First-principles data

tetragonal Th$_{4}$AlGe (I422)
functional: RPBE
remark: −2.14 eV on another face
ΔE_N (RPBE): -2.55 eV

cubic Hf$_{3}$Ru$_{4}$In(211) surface (Im$\bar{3}$m)
functional: r2SCAN
γ$_{surf}$: 2.59 J/m²

orthorhombic Y$_{3}$NiSi$_{3}$ (Imm2)
functional: r2SCAN
average volume per atom: 20.4 Å³ per atom

monoclinic Cu$_{2}$HgSiTe$_{2}$S$_{2}$ (C2)
functional: the study of doping limits (r2SCAN, against HSE06's band edges)
n-type doping limit below the conduction band minimum: 0.65 eV
p-type Fermi-level pinning energy above the valence-band maximum: -0.27 eV

triclinic PdV$_{2}$O$_{6}$ (P$\bar{1}$)
functional: HSE06
computed energy band gap: 2.12 eV

orthorhombic Al$_{5}$Sb$_{3}$Te$_{3}$(010) surface (Pmm2)
functional: r2SCAN+rVV10
γ$_{surf}$: 0.71 J/m²

monoclinic Sc$_{3}$InS$_{6}$ (C2/c)
functional: r2SCAN
average volume per atom: 21.8 Å³ per atom

monoclinic Ti$_{5}$MoN$_{6}$ (C2/m), rhodium dissolved at low concentration
functional: r2SCAN
solution energy of Rh relative to its pure element: 2.58 eV
Rh solution enthalpy at saturation: 2.97 eV
Rh solute misfit volume ΔV: 1.8 Å³

hexagonal Ta$_{4}$AlC$_{3}$ (P6$_{3}$/mmc)
functional: r2SCAN
proportion of the equilibrium crystal habit covered by {0001} faces: 19 %

tetragonal Sr$_{5}$Si$_{3}$ (I4/mcm)
functional: HSE06
computed energy band gap: 0.00 eV

tetragonal CeScSb (I4/mmm)
functional: r2SCAN+rVV10
enthalpy of formation: -0.96 eV/atom

tetragonal Tb$_{2}$MgPd$_{2}$ (P4/mbm)
functional: BEEF-vdW
remark: 4f moments left out
total magnetic moment per atom: 0.00 μ_B/atom

orthorhombic LaMgNi$_{2}$(001) surface (Pmma)
functional: the study of adsorption in HSE06 (starting from r2SCAN's structures)
HSE06 adsorption energy of H: -0.74 eV
HSE06 adsorption energy of S: -2.687 eV
hydrogen adsorption energy minus sulfur adsorption energy with the HSE06 hybrid functional: 1.94 eV

tetragonal Mg$_{3}$ZrCd$_{4}$ (P4/mmm), ion: H, by: interstitial, directions: 1
functional: r2SCAN+rVV10 (on a learned potential's structures, which DFT didn't relax again where its forces were small, with any size correction from that potential's own relaxations)
migration energy E$_{m}$ of H_i along the easiest route: 0.19 eV

magnetoplumbite-type SrCo$_{12}$O$_{19}$
functional: r2SCAN
average volume per atom: 9.3 Å³ per atom

monoclinic zirconium tritelluride (P2$_{1}$/m)
functional: r2SCAN+D4
energy of exfoliation: 18.7 meV/Å²
exfoliation energy excluding the vdW contribution: 7 meV/Å²

orthorhombic TiV$_{2}$C$_{3}$ (Immm)
functional: r2SCAN
D$_{calc}$: 5.54 g/cm^3
formation energy ΔE$_{cp}$ relative to the most competing phases: 50 meV/atom
cohesive energy (E$_{coh}$): 6.83 eV/atom
D(E$_{F}$): 0.41 per eV per atom

orthorhombic rubidium cadmium chloride(111) surface (Pnma)
functional: r2SCAN+rVV10
γ$_{surf}$: 0.34 J/m²

tetragonal MgInGaS$_{4}$ (I$\bar{4}$)
functional: HSE06
computed energy band gap: 3.35 eV

T′-La$_{2}$PdO$_{4}$(103) surface
functional: r2SCAN
remark: on (103), next to O and Pd
E$_{FS}$(H$_{2}$ dissociation, adjacent fragments, r²SCAN): -2.73 eV

cubic Sr$_{16}$Ge$_{15}$TaO$_{48}$(100) surface (Fm$\bar{3}$m)
functional: r2SCAN
γ$_{surf}$: 1.22 J/m²

SrGe2P2 (P42mc), (110) surface
functional: r2SCAN+rVV10
γ$_{surf}$: 0.88 J/m²

tetragonal KPd$_{6}$Se$_{2}$ (P4/mmm)
functional: r2SCAN
enthalpy of formation: -0.36 eV/atom

tetragonal La$_{5}$IrSe$_{4}$(001) surface (I4/m)
functional: r2SCAN
γ$_{surf}$: 0.58 J/m²